[HSE06] HfSb (P213), Ti substituting for Hf, 1 in 16 (remark: doubtful: it includes the strain energy of another functional's geometry): ΔE_sub = 0.34 eV
[PBEsol] CsK2Br3 (P-3m1), S substituting for Br (next to 6 K), 1 in 12: ΔE_sub = 3.20 eV
[optB88-vdW] Ca3Zn2Ga9 (C2/m), zirconium atom occupying a calcium lattice site (12-fold site), 1 in 6 (remark: doubtful: it includes the strain energy of another functional's geometry): ΔE_sub = 0.98 eV
[r2SCAN] Sc4InAlN6 (P3m1), mercury atom occupying an indium lattice site, 1 in 4: ΔE_sub = 3.88 eV